Computed values

Within r2SCAN, CdAuSn in F-43m is found to have a near-Fermi-level density of states (DOS, window half-width ≈ 0.4 eV) of 0.323 states/eV per atom.
La9Ga4 in I4/m was studied in r2SCAN, where its near-Fermi-level density of states (DOS, window half-width ≈ 0.4 eV) equals 0.941 states/eV per atom.
Within rev-vdW-DF2, HfRu2Si2 in I4/mmm is found to have a near-Fermi-level density of states (DOS, window half-width ≈ 0.4 eV) of 0.397 states/eV per atom.
Zr10Ga2Cd3In in Fmm2 was studied in PBEsol, where its near-Fermi-level density of states (DOS, window half-width ≈ 0.4 eV) equals 1.179 states/eV per atom and its energy relative to the composition-weighted average of Zr5GaCd2 and Zr5GaIn2 in their I4/mcm forms equals -0.203 meV per atom.